First-principles data

Te0.42As0.3Se0.2Sb0.08 glass was studied in r2SCAN+rVV10 (remark: a learned potential made the glass), where its density equals 5.245 g cm⁻³, its Young's modulus E equals 18.7 GPa, its mean coordination equals 2.46, its average bond length equals 2.637 Å and its formation energy equals 0.0422 eV/atom.
amorphous C70B15N15 at 3.295 g/cm³ was studied in r2SCAN with HSE06's shift (remark: a learned potential made the glass; this method failed a lab check: refractive index), where its RI at 633 nm equals 2.772.
Within r2SCAN with HSE06's shift, gallium zinc indium oxide glass (Zn/(Ga+Zn+In) = 0.19, In/(Ga+Zn+In) = 0.12) (remark: a learned potential made the glass) is found to have a RI at 633 nm of 1.948.
Si0.73B0.27Ox glass was studied in r2SCAN (remark: a learned potential made the glass), where its static dielectric constant equals 3.62.
Within r2SCAN with HSE06's shift, Ta0.56Bi0.27Ti0.12Ge0.05Ox glass (remark: a learned potential made the glass) is found to have a calculated Tauc gap of 4.17 eV and a RI at 633 nm of 2.203.
Within r2SCAN, amorphous In51Ge29W20 oxide (remark: a learned potential made the glass) is found to have a static dielectric constant of 13.6.
Within r2SCAN+D3, Se0.445As0.24Si0.2Ge0.115 glass (remark: a learned potential made the glass) is found to have a formation energy of -0.171 eV/atom.
aluminum yttrium oxynitride glass (Al0.69Y0.31O0.913N0.391) was studied in r2SCAN+rVV10 (remark: a learned potential made the glass), where its density equals 3.771 g cm⁻³, its Young's modulus E equals 138 GPa, its average cation coordination equals 4.68, its average bond length equals 2.015 Å and its formation energy equals -2.79 eV/atom.
Within r2SCAN with HSE06's shift, Se0.64Sb0.25Ge0.11 glass (remark: a learned potential made the glass) is found to have a RI at 1550 nm of 2.939.
Si0.73Ba0.15K0.12Ox glass was studied in r2SCAN with HSE06's shift (remark: a learned potential made the glass), where its calculated Tauc gap equals 6.24 eV and its RI at 633 nm equals 1.543.
Within r2SCAN+rVV10, amorphous Si43N40H10O7 at 2.879 g/cm³ (remark: a learned potential made the glass) is found to have a Young's modulus E of 213 GPa, an average bond length of 1.800 Å, a formation energy of -1.01 eV/atom and a pressure P of 1.0 GPa.
Within r2SCAN, Te0.49Ge0.31Se0.2 glass (remark: a learned potential made the glass) is found to have a static dielectric constant of 18.9.